{"formula": "NiAs-type SnCu", "xc": "WC", "density of states within about 0.2 eV of the Fermi energy [states/eV per atom]": 0.310, "average v_F [10⁵ m/s]": 11.82}
{"formula": "double perovskite AgCs2SbCl6", "xc": "PBE0@PBE", "calculated bandgap [eV]": 3.08}
{"formula": "Ag2GaAlO4", "sg": "P-3m1", "xc": "GW (G0W0 from PBE)", "calculated bandgap [eV]": 2.29}
{"formula": "orthorhombic ZnSiN2", "sg": "Pna21", "case": "-1.5% uniaxial strain along [010]", "xc": "DFT-PBE", "volume per atom [Å³/atom]": 10.5}
{"formula": "zinc-blende CdS", "xc": "BLYP", "G_Hill [GPa]": 17.69, "Young's modulus (Voigt–Reuss–Hill average) [GPa]": 47.13, "elastic modulus C11 [GPa]": 60.56, "elastic modulus C12 [GPa]": 39.96, "elastic modulus C44 [GPa]": 25.40, "experiment": "CdS (hexagonal, P63mc): shear modulus = 15 GPa (293 K, polycrystal average from single-crystal data), Young's modulus = 42 GPa (polycrystal, 293 K)"}
{"formula": "TiAgGa2", "sg": "P4/mmm", "xc": "PET-OMat-S (machine-learned potential)", "enthalpy of formation [eV atom⁻¹]": -0.28}
{"formula": "Ba2ZrTiO6", "sg": "P4/mmm", "xc": "DFT-PBE", "volume per atom [Å³/atom]": 14.1}
{"formula": "In4N2PSb", "sg": "Cm, monoclinic", "case": "-1% isotropic strain within the (001) plane", "xc": "r2SCAN+SOC", "density of states within about 0.2 eV of the Fermi energy [states/eV per atom]": 0.139}
{"formula": "2H-WSe2", "case": "+3% isotropic strain within the (0001) plane", "xc": "PBE+D3(BJ)", "remark": "doubtful", "direction-averaged optical dielectric constant": 13.42, "long-wavelength index of refraction (isotropic average)": 3.664, "experiment": "unstrained WSe2 (P63/mmc): refractive index = 4.5 (at 589 nm, only one index listed)"}
{"formula": "YGe3", "sg": "Cmcm", "xc": "DFT-r2SCAN", "a-axis lattice constant [Å]": 4.024, "lattice constant b [Å]": 21.10, "unit-cell parameter c [Å]": 3.897, "ρ_calc [g/cc]": 6.160, "average distance from each atom to its closest neighbor [Å]": 2.604, "min. Ge–1NN distance [Å]": 2.469}
{"formula": "Ru2Rh3Co3", "sg": "P3m1", "case": "+3% biaxial strain in the (0001) plane, other dimensions held", "xc": "DFT-PBEsol", "net magnetization [μ_B/atom]": 0.81}
{"formula": "GeSi5N8", "sg": "Pm, monoclinic", "case": "uniaxially strained by +3% along [010]", "xc": "GFN1-xTB (tight binding)", "lowest optical phonon frequency at Γ (imaginary shown as negative) [cm⁻¹]": 120.6}
{"formula": "Al2B2N3P", "sg": "Cm, monoclinic", "xc": "PET-OMat-S (machine-learned potential)", "volume per atom [Å³/atom]": 11.0}
{"formula": "Rb2Mg2SbBi", "sg": "P4mm, tetragonal", "case": "uniaxially strained by +2% along [001]", "xc": "PET-MAD-S 1.6 (machine-learned potential)", "lowest optical phonon frequency at Γ (imaginary shown as negative) [cm⁻¹]": 59.21}
{"formula": "GaInY6N8", "sg": "C2/m, monoclinic", "xc": "DFT (LDA)", "calculated lowest direct band-gap energy E_dir [eV]": 0.822}
{"formula": "Ni2HfCaC2", "sg": "P-4m2, tetragonal", "xc": "AM05", "density of states within about 0.2 eV of the Fermi energy [states/eV per atom]": 0.494}